* Mg2Cd2HgTe5 (#5), neutral mercury-on-cadmium antisite (Hg_Cd), 30-atom cell, chemical potentials of the pure elements: r2SCAN+D3(BJ)-ATM+SOC (remark: doubtful: it includes the strain energy of another functional's geometry) formation energy 0.68 eV
* HfSnSSe3 (#156), neutral sulfur-on-selenium antisite (S_Se) (site 1 of 6), 36-atom cell, chemical potentials of the pure elements: HSE06+D3(BJ) (remark: doubtful: it includes the strain energy of another functional's geometry) formation energy -0.22 eV
* Sr2TlSbO6 (#148), neutral strontium monovacancy (V_Sr), 30-atom cell, chemical potentials of the pure elements: BLYP+D3 (remark: doubtful: it includes the strain energy of another functional's geometry) formation energy 9.94 eV
* In3Ga3Al2P8 (#81), neutral phosphorus-on-gallium antisite (P_Ga) (site 2 of 2), 32-atom cell, chemical potentials of the pure elements: AM05 (remark: doubtful: it includes the strain energy of another functional's geometry) formation energy 2.43 eV
* La6Sb2AsTe3 (#2), neutral tellurium-on-antimony antisite (Te_Sb), 36-atom cell, chemical potentials of the pure elements: LDA (remark: doubtful: it includes the strain energy of another functional's geometry) formation energy -0.57 eV
* Cd8SSeTe6 (#160), neutral cadmium monovacancy (V_Cd) (site 5 of 8), 48-atom cell, chemical potentials of the pure elements: r2SCAN formation energy 2.98 eV
* ScNi2Si (#194), neutral scandium monovacancy (V_Sc), 32-atom cell, chemical potentials of the pure elements: BEEF-vdW (remark: doubtful: it includes the strain energy of another functional's geometry) formation energy 3.87 eV
* K2SrThS4 (P2/m), neutral K vacancy (site 2 of 2), 48-atom cell, from the pure elements: HSE06 (remark: doubtful: it includes the strain energy of another functional's geometry) formation energy 4.40 eV
* VRuCoSi3 (#160), neutral hydrogen at an interstitial site (H_i), 24-atom cell, chemical potentials of the pure elements: r2SCAN formation energy 0.34 eV
* Rb2AgAuH6 (#139), neutral silver monovacancy (V_Ag), 40-atom cell, chemical potentials of the pure elements: PBEsol formation energy 1.30 eV
* Ga8NP7 (#146), neutral phosphorus monovacancy (V_P) (site 3 of 3), 32-atom cell, chemical potentials of the pure elements: r2SCAN formation energy 1.84 eV
* ScAlN2 (Pm), neutral Al vacancy (site 4 of 4), 32-atom cell, from the pure elements: r2SCAN+D3(BJ) (remark: doubtful: it includes the strain energy of another functional's geometry) formation energy 8.69 eV
* La2AgIn3 (#156), neutral lanthanum monovacancy (V_La) (site 2 of 2), 36-atom cell, chemical potentials of the pure elements: BEEF-vdW (remark: doubtful: it includes the strain energy of another functional's geometry) formation energy 2.40 eV
* SrPdAg4 (F-43m), neutral Ag vacancy, 24-atom cell, from the pure elements: PBEsol formation energy 0.77 eV
* Na16Ba6N (#229), neutral sodium monovacancy (V_Na) (8-fold site), 46-atom cell, chemical potentials of the pure elements: PET-OMat-S (machine-learned potential) formation energy 0.33 eV
* Ba2WAlO6 (#139), neutral native oxygen interstitial (O_i), 30-atom cell, chemical potentials of the pure elements: PBEsol formation energy 3.85 eV
* NaY2AgSe4 (#10), neutral silver-on-yttrium antisite (Ag_Y) (site 1 of 2), 32-atom cell, chemical potentials of the pure elements: HSE06 (remark: doubtful: it includes the strain energy of another functional's geometry) formation energy 6.63 eV
* Zr8CO3 (#12), neutral native carbon interstitial (C_i), 36-atom cell, chemical potentials of the pure elements: MS-PBEl (remark: doubtful: it includes the strain energy of another functional's geometry) formation energy -1.54 eV
* La3Ag2Al7 (R-3m), neutral Al-on-Ag antisite, 48-atom cell, from the pure elements: r2SCAN formation energy 0.27 eV
* Nb2Rh3Zn (P4/mmm), neutral Zn vacancy, 24-atom cell, from the pure elements: MS0 (remark: doubtful: it includes the strain energy of another functional's geometry) formation energy 2.42 eV
* InAlO3 (#146), neutral hydrogen at an interstitial site (H_i), 40-atom cell, chemical potentials of the pure elements: LDA (remark: doubtful: it includes the strain energy of another functional's geometry) formation energy 0.68 eV
* NaBa3SbO6 (R-3c), neutral Na-on-Sb antisite, 44-atom cell, from the pure elements: r2SCAN formation energy 8.50 eV
* NbW2Mo5 (#139), neutral molybdenum monovacancy (V_Mo) (next to 8 Mo), 32-atom cell, chemical potentials of the pure elements: PBEsol formation energy 3.84 eV
* Zr2Ti2NbN5 (#160), neutral zirconium-on-niobium antisite (Zr_Nb), 40-atom cell, chemical potentials of the pure elements: PBEsol (remark: doubtful: the cells may differ in a second way, such as a distortion that only some of them made, so their differences needn't come from the stated change) formation energy -1.41 eV
* Th3P4-type Zr3N4, neutral nitrogen monovacancy (V_N), Zr-rich case, periodic cell with 28 atoms: r2SCAN formation energy 0.14 eV
* K3WS4 (#217), neutral tungsten monovacancy (V_W), 32-atom cell, chemical potentials of the pure elements: optB88-vdW (remark: doubtful: it includes the strain energy of another functional's geometry) formation energy 4.08 eV
* LaRhPF (#129), neutral fluorine monovacancy (V_F), 32-atom cell, chemical potentials of the pure elements: r2SCAN+D3(BJ)-ATM+SOC (remark: doubtful: it includes the strain energy of another functional's geometry) formation energy 6.20 eV
* Ti4NbNi3Ge4 (#6), neutral nickel monovacancy (V_Ni) (3-fold site), 24-atom cell, chemical potentials of the pure elements: HSE06 (remark: doubtful: it includes the strain energy of another functional's geometry) formation energy 1.98 eV
* Y5ScCu4 (#123), neutral scandium-on-copper antisite (Sc_Cu) (site 1 of 2), 40-atom cell, chemical potentials of the pure elements: PBEsol formation energy 1.48 eV
* VNi6In (#123), neutral indium-on-nickel antisite (In_Ni) (next to 8 Ni and 4 V), 32-atom cell, chemical potentials of the pure elements: r2SCAN formation energy 1.58 eV
* CrPt6Ni (P4/mmm), neutral Cr vacancy, 32-atom cell, from the pure elements: r2SCAN formation energy 1.94 eV
* CsKNiC4N4 (#15), neutral potassium monovacancy (V_K), 44-atom cell, chemical potentials of the pure elements: r2SCAN formation energy 4.80 eV